DFT results

r2SCAN meta-GGA gives a dilute In solute in Ti9C2N4 (P-3c1) a dilute heat of solution of In of 3.99 eV, a heat of solution of indium at its solubility limit of 4.55 eV and a lattice volume change per dissolved indium atom of 5.8 Å³.

HSE06 hybrid DFT predicts that melilite-type MnSr₂Si₂O₇ has a largest site-resolved magnetic moment of 4.06 Bohr magnetons, a spontaneous magnetization of 0.00 T and a magnetic energy difference ΔE = E_other − EFM (lowest-energy other order) of -2 meV per magnetic atom.

r2SCAN meta-GGA gives Zn₃Sr₂O₅ (Amm2, No. 38) a shear modulus μ of 24 GPa and a modulus of elasticity of 67 GPa.

r2SCAN meta-GGA predicts that Ga₄Co₃Mn(112) (P4/mmm, No. 123) (remark: on (112), N next to Ga and Mn, H to Co and Mn) has a dissociative chemisorption energy of NH₃ with fragments on neighbouring sites at the r²SCAN level of -0.65 eV.

r2SCAN meta-GGA gives AlNi₆Ge(110) (Fm-3m, No. 225) a surface energy of 2.28 J/m^2.

r2SCAN meta-GGA predicts that CoFeB₂(102) (Pmc2₁, No. 26) (remark: on the FeB side of (102), O next to Fe, H to B, Co and Fe) has a dissociation barrier of adsorbed H₂O (r2SCAN) of 1.10 eV, an Ea(H₂O(g) dissociative adsorption, r2SCAN) of 0.47 eV, a dissociative chemisorption energy of H₂O with fragments on neighbouring sites at the r²SCAN level of -0.16 eV and a r²SCAN transition state energy for dissociative chemisorption of H₂O of 0.475 eV.

r2SCAN meta-GGA gives SrSc2Pt3 (P4/mmm) a compression modulus of 104 GPa.

r²SCAN+rVV10 predicts that ZnSr₂P₂ (Cmc2₁, No. 36) has a shear modulus μ of 29 GPa and a modulus of elasticity of 74 GPa.